[r2SCAN+rVV10] TiN(111), with a full layer of NH in the places of the next N, surface Ti atom (bonded to 5 N, and to N of the adsorbate; 1.1 Å below the adsorbate-free surface's top heavy atom; one of 2 alike) beside adsorbed atomic N, coverage 1.08 per nm² (remark: an idealized termination; a bond of the surface opens): shortest Ti–N bond length = 2.05 Å, longest Ti–N bond length = 2.13 Å, titanium–nitrogen bond distance to the adsorbate = 1.99 Å